Computed values

SrAg2Al (space group R-3m, rhombohedral)
functional: GGA-PBEsol
volume: 23.9 Å³ per atom

InGa3Sb4 (space group Pm, monoclinic)
functional: SG4
volume: 29.8 Å³ per atom